Computed values

Formula & Symmetry & Case & Method & Remark & Result \\
\hline
loss of one F atom from adsorbed Al(C2H5)F to the Al/Ni-terminated NiAl(110) surface, leaving Al(C2H5)* and F* & - & - & rev-vdW-DF2 & this method missed its lab check; the top lies below the separated reactants or products & ETS − EIS, with the adsorbed reactant as initial state 0.72 eV \\
interstitial hydrogen in amorphous gallium zinc oxide (Ga:Zn = 2:1) & - & N = 168 atoms, sample 1 & r2SCAN & a learned potential made the glass; not checked against measurements & ⟨E⟩ over all O sites minus E of the most stable configuration found, charge state +1 0.73 eV; σE over all O sites, q = +1 0.42 eV \\
the reaction CH2N* → HCN* + H* on Si-terminated C49-TiSi2(021) (axes a < c < b) & - & - & r2SCAN+rVV10//rev-vdW-DF2 & the same calculation in rev-vdW-DF2 missed its lab check & ETS − EIS, with the adsorbed reactant as initial state 0.90 eV \\
intermetallic Hf2Ni2Sn & P4_2/mnm & relaxed using the r2SCAN functional & PBEsol + Boltzmann transport with a constant relaxation time & the same calculation in r2SCAN missed its lab check on Hall coefficients for a constant mean free path; the mean Hall coefficient's sign depends on the scattering that is assumed & ordinary RH at 295 K (H ∥ a, low-field limit, negative if electron-like) 0.734 ×10⁻¹⁰ m³/C; weak-field ordinary Hall constant at 295 K for a c-axis field (positive if hole-like) 9.23 ×10⁻¹⁰ m³/C; orientation-averaged normal Hall coefficient at 295 K (low field, negative for n-type conduction) 3.56 ×10⁻¹⁰ m³/C \\
amorphous HfO2 with 6.7 OH per nm² & - & reaction O-H* + TiCl4 → O-TiCl3* + HCl, 1.19 nm² cell & optB88-vdW//r2SCAN+rVV10 & r2SCAN+rVV10 missed its lab check on barriers; one patch of a glass that a learned potential made & transition-state energy relative to the separated reactants -1.16 eV \\
Zr2Si (dizirconium silicide) & I4/mcm & relaxed using the r2SCAN functional & LAK + Boltzmann transport with a constant relaxation time & the same calculation in r2SCAN missed its lab check on Hall coefficients for a constant mean free path; a component's sign depends on the scattering that is assumed; so anisotropic that a polycrystal's value can lie far from the mean & ordinary RH at 295 K (H ∥ a, low-field limit, negative if electron-like) 1.19 ×10⁻¹⁰ m³/C; weak-field ordinary Hall constant at 295 K for a c-axis field (positive if hole-like) 19.4 ×10⁻¹⁰ m³/C; orientation-averaged normal Hall coefficient at 295 K (low field, negative for n-type conduction) 7.26 ×10⁻¹⁰ m³/C \\
HfO2 in the orthorhombic Pbcn structure with 6.25% Gd and 6.25% Nb substitution on the cation sublattice & - & fully relaxed, single Hf28Gd2Nb2O64 SQS & r2SCAN+rVV10 & not checked against measurements; 4f levels left out & theoretical band gap Eg (counting any defect levels) 4.05 eV \\
gaseous tris(dimethylamido)(isopropyl)tin (Sn(iPr)(NMe2)3) & - & Sn atom (bonded to 3 N and C), gas phase, single molecule & PBEsol ΔSCF on r2SCAN+rVV10 geometries & - & core-level Sn 3d5/2 binding-energy shift (relative to Sn bonded to 4 C in gaseous SnMe4) -0.06 eV \\
the reaction CH2C(O)CHC(O)CHO* + O* → CH2C(O)CHC(O)CO* + OH* on Cu(111) & - & - & rev-vdW-DF2 & not checked against measurements & reaction energy with each species adsorbed separately -0.05 eV \\
Ir (iridium) & Fm-3m & La replacing Ir at the peak of the γ-surface path for a 1/6[11-2] displacement on (111) & RPBE on r2SCAN geometries & not checked against measurements & E_seg at the site nearest the fault plane, negative for binding -0.709 eV \\
reaction of IrCl3 with Si2H6 to form Ir(SiH3)Cl2 and SiH3Cl in the gas phase & - & - & ωB97X-D3(BJ) & - & entropy change of the reaction at 298 K and 1 bar 4.5 J/(mol K); ΔZPVE from reactants to products 4.2 kJ mol⁻¹ \\
initially unpassivated, dimerized silicon (100) in the buckled p(2×2) structure, after adsorbing 16.9 fluorine atoms per nm² & - & removal of one surface atom as SiF2(g), 1.18 nm^2 surface supercell & HSE06//r2SCAN+rVV10 & not checked against measurements; a rebuilt layer, which a real surface needn't reach; an upper bound & minimum removal energy over the sites sampled, any ligands coming from the surface 1.40 eV \\
amorphous oxide with a metal composition of In:Ga:Zn = 3:1:2 & - & In atom (with a share of the trapped electrons; neighbours O at 2.08, 2.11, 2.24 and 2.27 Å; nearest metal In at 2.81 Å; 5.21 Å from the defect) at interstitial H (charge -1; as a hydroxyl; nearest metals In at 2.6 Å, In at 2.6 Å, Ga at 2.7 Å, Zn at 2.8 Å and In at 3.1 Å) & r2SCAN & a learned potential made the glass; it may ionize in a larger cell; metals trap two of the electrons, and in HSE06 such forms are almost never as stable as charge +1 & defect-induced increase in the s-electron population of the atom's sphere 0.08 \\
reaction of adsorbed cyclo[C(C(C)(CH3))CHCHC(CH)CHCH] with adsorbed O to adsorbed cyclo[C(C(C)(CH3))CHCHC(C)CHCH] and OH on Ru(10-11) & - & - & rev-vdW-DF2 & not checked against measurements & reaction energy with each species adsorbed separately 0.39 eV \\
gas-phase dissociation B(vinyl)3 → B(vinyl)2 + C2H3 & - & - & CCSD(T)//ωB97X-D3(BJ) & not checked against measurements & BDE at 0 K 4.71 eV \\
amorphous oxide with a metal composition of In:Ga:Zn = 1:1:2 & - & O atom (bonded to 1 In and 3 Zn; 3.71 Å from the defect) at an O vacancy holding one H (charge +1; as H on metal; the missing O was bonded to 1 In and 3 Zn; nearest metals Zn at 1.8 Å, In at 2.1 Å, Zn at 2.3 Å, Zn at 2.5 Å and Zn at 3.6 Å) & r2SCAN & such values missed their lab check; a learned potential made the glass & nuclear quadrupole coupling constant C_Q of ¹⁷O 2.86 MHz; asymmetry parameter of the nuclear quadrupole interaction 0.32 \\